According to GGA-PBEsol, anatase TiO2 with 1 Gd for Ti and 1 interstitial H in 8 formula units (lowest arrangement found, stress-free, space group P1, the ideal anatase cell's axes a ≤ b) (remark: not checked against measurements) has a unit-cell edge length a of 3.758 Å, a cell parameter along the b axis of 3.781 Å, a cell parameter along the c axis of 10.183 Å, a cell volume divided by the number of formula units of 36.17 Å^3 and a max. cell-angle deviation from 90° of 1.1 °. At the r²SCAN level, wurtzite Al0.75Sc0.25N with Zr on 6.25% of the cation sites and compensating vacancies on 2.08% of the cation sites ((0001) film at -3% biaxial strain, one quasi-random Al32Sc12Zr3N48 cell) (remark: not checked against measurements) shows a unit-cell edge length a of 3.180 Å and a unit-cell edge c of 5.110 Å. According to LDA, Zr-doped SrTiO3 perovskite (1 Zr replacing Ti per 4 f.u.) ((001) film at -2% biaxial strain, space group P4, pseudocubic axes a ≤ b) (remark: not checked against measurements; for one orientation of the dopants) has a unit-cell edge length a of 3.830 Å, a cell parameter along the b axis of 3.830 Å, a cell parameter along the c axis of 4.003 Å, a cell volume divided by the number of formula units of 58.72 Å^3 and an average M–X–M angle between connected octahedra of 166.7 °. At the r²SCAN level, layered hexagonal (held flat) GaN with Gd on 16.7% of the cation sites (clamped to the wurtzite phase's (0001) plane at -3% biaxial strain, one quasi-random Ga40Gd8N48 cell) (remark: not checked against measurements) shows a unit-cell edge length a of 3.199 Å and a unit-cell edge c of 6.048 Å. According to r2SCAN+rVV10, wurtzite AlN with 12.5% Li and 25% Si on the cation sublattice (stress-free, one quasi-random Al30Si12Li6N48 cell) (remark: not checked against measurements) has a unit-cell edge length a of 3.072 Å and a unit-cell edge c of 4.925 Å. At the r²SCAN level, Pca2₁ Hf0.25Zr0.75O2 with 6.25% Ge on the cation sites (stress-free, one quasi-random Zr23Hf7Ge2O64 cell) (remark: not checked against measurements) shows a unit-cell edge length a of 5.311 Å, a unit-cell edge b of 5.041 Å and a unit-cell edge c of 5.074 Å. According to HSE, wz-GaN with a cation-site La concentration of 16.7% (stress-free, one quasi-random Ga40La8N48 cell) (remark: not checked against measurements) has a unit-cell edge length a of 3.322 Å and a unit-cell edge c of 5.333 Å. According to r²SCAN, Nb (Im-3m) has a lattice parameter along the a axis of 3.302 Å. Experimentally, Nb (Im-3m) has a = 3.29 Å (bcc). According to GGA-PBEsol, MoSi2 (I4/mmm) (C11b structure, under a constant hydrostatic pressure of 4 GPa) has a lattice parameter along the a axis of 3.172 Å and a unit-cell edge length c of 7.785 Å. Experimentally, MoSi2 (C11b, I4/mmm) at ambient pressure has a = 3.2, c = 7.86 Å. According to r²SCAN, wz-AlN with a cation-site La concentration of 33.3% ((0001) film at +2% biaxial strain, one quasi-random Al32La16N48 cell) (remark: not checked against measurements) has a unit-cell edge length a of 3.454 Å and a unit-cell edge c of 5.320 Å. According to GGA-PBEsol, wurtzite ZnO with 4.17% Li and 4.17% Ga on the cation sublattice (stress-free, one quasi-random Zn44Li2Ga2O48 cell) (remark: not checked against measurements) has a unit-cell edge length a of 3.224 Å and a unit-cell edge c of 5.199 Å. According to LDA, ZnO (wurtzite), Si content 2.08% of cation sites, compensating cation vacancies 2.08% of cation sites (stress-free, one quasi-random Zn46SiO48 cell) (remark: not checked against measurements) has a unit-cell edge length a of 3.186 Å and a unit-cell edge c of 5.141 Å.